{"compound": "aqueous-phase scission of the Si-C linkage by OH⁻ in the Si(OH)3-CH3 cluster representing an organosilicate low-κ dielectric", "system": "2 further explicit waters, etchant at 1 mol/L, associative path", "method": "ωB97M-V/C-PCM//B3LYP-D4", "remark": "this method missed its lab check; the change with temperature is unreliable; B3LYP-D4 and ωB97M-V disagree, so the saddle may be misplaced", "log10 of the reaction rate per bond in 1/s from the Eyring equation at 80 °C with 1 M etchant": -4.4}
{"compound": "the aqueous cleavage of the In-O bond of In(OH)2(H2O)-OSn(OH)3 (a cluster model of an oxide of In, Ga, Zn or Sn, such as IGZO or ITO) by HF", "system": "3 further explicit waters, etchant at 1 mol/L, a path on which the metal first binds the new group", "method": "ωB97M-V/SMD//B3LYP-D4", "remark": "this method missed its lab check; the metal has fewer neighbors than in many solids, so may react far more easily than its film; the metal may hold too few waters; ωB97M-V's barriers on metals are below measured ones; forms with a further bridge, which can be much lower, were left out", "log10 of the reaction rate per bond in 1/s from the Eyring equation at 25 °C with 1 M etchant": 4.5}
{"compound": "HCl-induced splitting of Ge(OH)-OGeOH (GeO model cluster) at its Ge–O bond under aqueous conditions", "system": "3 further explicit waters, etchant at 1 mol/L, its parts already together, associative path", "method": "r²SCAN-D4/SMD//B3LYP-D4", "remark": "this method missed its lab check; the change with temperature is unreliable", "per-bond log10 TST rate (rate in s⁻¹) for 1 M preassociated etchant at T = 80 °C": 8.9}
{"compound": "the aqueous cleavage of the Ge-O bond of GeH2(GeH3)-OH (a cluster model of germanium) by F⁻", "system": "3 further explicit waters, etchant at 1 mol/L, associative path", "method": "LC-ωPBE-D3(BJ)/SMD//B3LYP-D4", "remark": "this method missed its lab check; the change with temperature is unreliable; rough, as its top isn't a saddle", "log10 of the reaction rate per bond in 1/s from the Eyring equation at 80 °C with 1 M etchant": -1.8}
{"compound": "Si(OSiH3)2(NH2)-NHSiH3 + H2PO4⁻ reaction in water (Si–N cleavage, silicon oxynitride cluster model)", "system": "3 further explicit waters, etchant at 1 mol/L, associative path", "method": "ωB97M-V/C-PCM//B3LYP-D4", "remark": "this method missed its lab check; the change with temperature is unreliable; probably overstates the barrier, as another protonated group would leave first; ωB97M-V's Si-N barriers are far below those from measured etch rates", "log10 of the reaction rate per bond in 1/s from the Eyring equation at 80 °C with 1 M etchant": 4.4, "log10 of the reaction rate per bond in 1/s from the Eyring equation at 160 °C with 1 M etchant": 3.9}
{"compound": "the aqueous cleavage of the Si-Ge bond of Si(GeH3)3-GeH3 (a cluster model of SiGe) by water (helped by NH3)", "system": "3 further explicit waters, etchant at 1 mol/L, associative path", "method": "r²SCAN-D4/SMD//B3LYP-D4", "remark": "this method missed its lab check; the change with temperature is unreliable; ωB97M-V's barriers for Ge and SiGe are far above those from measured etch rates", "log10 of the reaction rate per bond in 1/s from the Eyring equation at 80 °C with 1 M etchant": -1.0}
{"compound": "the aqueous cleavage of the Si-Si bond of Si(SiH3)F2-SiH3 (a cluster model of silicon) by F⁻", "system": "4 further explicit waters, etchant at 1 mol/L, associative path", "method": "LC-ωPBE-D3(BJ)/SMD//B3LYP-D4", "remark": "this method missed its lab check; the change with temperature is unreliable", "log10 of the reaction rate per bond in 1/s from the Eyring equation at 80 °C with 1 M etchant": 1.1}
{"compound": "oxidation of edge-site SiH-H at its Si-H bond on a Si₁₀ cage cluster capped with H (a model of the silicon (100) surface) by H2O2 in the presence of HCl in water", "system": "3 further explicit waters, etchant at 1 mol/L, its parts already together, one-step oxidation", "method": "r²SCAN-D4/SMD//B3LYP-D4", "remark": "this method missed its lab check; the change with temperature is unreliable", "per-bond log10 TST rate (rate in s⁻¹) for 1 M preassociated etchant at T = 80 °C": -0.9}
{"compound": "the aqueous cleavage of the Si-Si bond of SiH2F-SiH3 (a cluster model of silicon) by OH⁻", "system": "3 further explicit waters, etchant at 1 mol/L, associative path", "method": "ωB97M-V/C-PCM//B3LYP-D4", "remark": "this method missed its lab check; the change with temperature is unreliable; rough, as its top isn't a saddle", "log10 of the reaction rate per bond in 1/s from the Eyring equation at 80 °C with 1 M etchant": 6.2}
{"compound": "the aqueous cleavage of the Si-H bond of Si(OSiH3)(SiH3)2-H (a cluster model of silicon's native oxide) by NH2O⁻", "system": "3 further explicit waters, etchant at 1 mol/L, associative path", "method": "ωB97M-V/C-PCM//B3LYP-D4", "remark": "this method missed its lab check; the change with temperature is unreliable", "log10 of the reaction rate per bond in 1/s from the Eyring equation at 80 °C with 1 M etchant": 1.4}
{"compound": "aqueous acid attack by H3O⁺ on cluster-modeled low-k organosilicate (Si(OH)3-CH3) with hydrolytic Si-C bond rupture", "system": "2 further explicit waters, etchant at 1 mol/L, dissociative path", "method": "r²SCAN-D4/SMD//B3LYP-D4", "remark": "this method missed its lab check; the change with temperature is unreliable; probably too high, as the hydronium must stay beside the bond", "log10 of the reaction rate per bond in 1/s from the Eyring equation at 80 °C with 1 M etchant": -10.6, "log10 of the reaction rate per bond in 1/s from the Eyring equation at 160 °C with 1 M etchant": -7.8}
{"compound": "the aqueous cleavage of the Si-O bond of SiF3-OSiH3 (a cluster model of SiO2) by water", "system": "2 further explicit waters, in pure water, associative path", "method": "r²SCAN-D4/SMD//B3LYP-D4", "remark": "this method missed its lab check; the change with temperature is unreliable", "log10(k_Eyring/s⁻¹) per bond at 80 °C in pure water": 7.4, "log10(k_Eyring/s⁻¹) per bond at 160 °C in pure water": 6.9}
{"compound": "Si(OSiH3)2(CH3)–OSiH3 + HF·H3O⁺ (aqueous Si–O cleavage, low-k OSG cluster model)", "system": "3 further explicit waters, etchant at 1 mol/L, its parts already together, associative path", "method": "LC-ωPBE-D3(BJ)/SMD//B3LYP-D4", "remark": "this method missed its lab check; the change with temperature is unreliable", "per-bond log10 TST rate (rate in s⁻¹) for 1 M preassociated etchant at T = 80 °C": -2.1}
{"compound": "the aqueous oxidation of the Si-H bond of Si-H on the dimer of a nine-atom cage cut from Si(100) and capped with H (a cluster model of silicon) by H2O2 with HF", "system": "3 further explicit waters, etchant at 1 mol/L, its parts already together, one-step oxidation", "method": "PBE0-D3(BJ)/SMD//B3LYP-D4", "remark": "this method missed its lab check; the change with temperature is unreliable", "per-bond log10 TST rate (rate in s⁻¹) for 1 M preassociated etchant at T = 80 °C": -7.1}
{"compound": "the aqueous cleavage of the Si-O bond of Si(OH)3-OH by acetic acid", "system": "3 further explicit waters, etchant at 1 mol/L, associative path", "method": "ωB97M-V/SMD//B3LYP-D4", "remark": "this method missed its lab check; rough, as its top isn't a saddle", "log10 of the reaction rate per bond in 1/s from the Eyring equation at 25 °C with 1 M etchant": 0.6, "decimal logarithm of the second-order Eyring rate coefficient per bond in dm³ mol⁻¹ s⁻¹ at 25 °C and infinite dilution": 0.6}
{"compound": "the aqueous cleavage of the Mo-O bond of MoO2(OH)-OMoO2OH (a cluster model of MoO3) by acetic acid", "system": "3 further explicit waters, etchant at 1 mol/L, a path on which the metal first binds the new group", "method": "LC-ωPBE-D3(BJ)/SMD//B3LYP-D4", "remark": "this method missed its lab check; the change with temperature is unreliable; the metal has fewer neighbors than in many solids, so may react far more easily than its film; the metal may hold too few waters; ωB97M-V's barriers on metals are below measured ones; forms with a further bridge, which can be much lower, were left out", "log10 of the reaction rate per bond in 1/s from the Eyring equation at 80 °C with 1 M etchant": 6.4}